Calculations on Nd$_{3}$Si$_{2}$S$_{8}$I [C2/c, no. 15] with r2SCAN shifted to the HSE06 gap (remark: 4f levels left out) yield a direct absorption edge (α = 1 μm⁻¹) of 3.75 eV, a calculated optical absorption onset relative to E$_{g}$ of 0.24 eV, a direct absorption edge (α = 10 μm⁻¹) of 4.07 eV, an α at 589 nm (direct transitions only) of 0.00 per μm and an ideal solar cell efficiency for a 0.5 μm thick absorber with direct absorption only of 0.5 %.
Calculations on PbH$_{3}$SBr$_{3}$ [Cm, no. 8] with r2SCAN shifted to the HSE06 gap+SOC yield a direct absorption edge (α = 1 μm⁻¹) of 2.97 eV, a calculated optical absorption onset relative to E$_{g}$ of 0.22 eV, a direct absorption edge (α = 10 μm⁻¹) of 3.24 eV, an α at 589 nm (direct transitions only) of 0.00 per μm and an ideal solar cell efficiency for a 0.5 μm thick absorber with direct absorption only of 4.5 %.
Calculations on FrAgPS$_{3}$ [C2/m, no. 12] with r2SCAN+rVV10 shifted to the HSE06 gap yield a direct absorption edge (α = 1 μm⁻¹) of 3.28 eV, a calculated optical absorption onset relative to E$_{g}$ of 0.20 eV, a direct absorption edge (α = 10 μm⁻¹) of 4.27 eV, an α at 589 nm (direct transitions only) of 0.00 per μm and an ideal solar cell efficiency for a 0.5 μm thick absorber with direct absorption only of 2.1 %.
With r2SCAN+rVV10 shifted to the HSE06 gap, we obtain for C$_{8}$H$_{10}$N$_{6}$O$_{2}$ [P2$_{1}$/c, no. 14] a direct absorption edge (α = 1 μm⁻¹) of 3.69 eV, a calculated optical absorption onset relative to E$_{g}$ of 0.02 eV, a direct absorption edge (α = 10 μm⁻¹) of 4.84 eV, an α at 589 nm (direct transitions only) of 0.00 per μm and an ideal solar cell efficiency for a 0.5 μm thick absorber with direct absorption only of 0.5 %.
With r2SCAN shifted to the HSE06 gap, we obtain for ordered LiTa$_{0.125}$Nb$_{0.875}$O$_{3}$ [R3, no. 146] a direct absorption edge (α = 1 μm⁻¹) of 5.11 eV, a calculated optical absorption onset relative to E$_{g}$ of 0.07 eV, a direct absorption edge (α = 10 μm⁻¹) of 5.32 eV, an α at 589 nm (direct transitions only) of 0.00 per μm and an ideal solar cell efficiency for a 0.5 μm thick absorber with direct absorption only of 0.0 %.
With r2SCAN+U+rVV10 shifted to the HSE06 gap, we obtain for C$_{4}$H$_{14}$Br$_{2}$N$_{2}$NiO$_{6}$ [P2$_{1}$/c, no. 14] a direct absorption edge (α = 1 μm⁻¹) of 5.97 eV, a calculated optical absorption onset relative to E$_{g}$ of 0.06 eV, a direct absorption edge (α = 10 μm⁻¹) of 6.46 eV, an α at 589 nm (direct transitions only) of 0.00 per μm and an ideal solar cell efficiency for a 0.5 μm thick absorber with direct absorption only of 0.0 %.
Calculations on Rb$_{2}$SbOF$_{5}$ [I4mm, no. 107] with r2SCAN shifted to the HSE06 gap yield a direct absorption edge (α = 1 μm⁻¹) of 5.22 eV, a calculated optical absorption onset relative to E$_{g}$ of 0.07 eV, a direct absorption edge (α = 10 μm⁻¹) of 7.34 eV, an α at 589 nm (direct transitions only) of 0.00 per μm and an ideal solar cell efficiency for a 0.5 μm thick absorber with direct absorption only of 0.0 %.
Calculations on tin(II) carbonate (SnCO$_{3}$) [Pnma, no. 62] with r2SCAN+rVV10 shifted to the HSE06 gap yield a direct absorption edge (α = 1 μm⁻¹) of 5.13 eV, a calculated optical absorption onset relative to E$_{g}$ of 0.35 eV, a direct absorption edge (α = 10 μm⁻¹) of 5.17 eV, an α at 589 nm (direct transitions only) of 0.00 per μm and an ideal solar cell efficiency for a 0.5 μm thick absorber with direct absorption only of 0.0 %.
Calculations on Na$_{2}$Zn$_{3}$F$_{8}$ [C2/m, no. 12] with r2SCAN shifted to the HSE06 gap yield a direct absorption edge (α = 1 μm⁻¹) of 7.55 eV, a calculated optical absorption onset relative to E$_{g}$ of 0.82 eV, a direct absorption edge (α = 10 μm⁻¹) of 8.47 eV, an α at 589 nm (direct transitions only) of 0.00 per μm and an ideal solar cell efficiency for a 0.5 μm thick absorber with direct absorption only of 0.0 %.
With r2SCAN+rVV10 shifted to the HSE06 gap, we obtain for PbMgSn2Cl8 [P2/m] a direct absorption edge (α = 1 μm⁻¹) of 3.88 eV, a calculated optical absorption onset relative to E$_{g}$ of 0.23 eV, a direct absorption edge (α = 10 μm⁻¹) of 4.05 eV, an α at 589 nm (direct transitions only) of 0.00 per μm and an ideal solar cell efficiency for a 0.5 μm thick absorber with direct absorption only of 0.2 %.
With r2SCAN+rVV10 shifted to the HSE06 gap, we obtain for C$_{5}$H$_{9}$Br$_{4}$FeN$_{2}$ [P2$_{1}$, no. 4] a direct absorption edge (α = 1 μm⁻¹) of 3.15 eV, a calculated optical absorption onset relative to E$_{g}$ of 0.03 eV, a direct absorption edge (α = 10 μm⁻¹) of 3.42 eV, an α at 589 nm (direct transitions only) of 0.00 per μm and an ideal solar cell efficiency for a 0.5 μm thick absorber with direct absorption only of 3.1 %.
With r2SCAN+rVV10 shifted to the HSE06 gap, we obtain for C15H11Br2MnN3 [C2/c] a direct absorption edge (α = 1 μm⁻¹) of 3.02 eV, a calculated optical absorption onset relative to E$_{g}$ of 0.24 eV, a direct absorption edge (α = 10 μm⁻¹) of 3.87 eV, an α at 589 nm (direct transitions only) of 0.00 per μm and an ideal solar cell efficiency for a 0.5 μm thick absorber with direct absorption only of 1.8 %.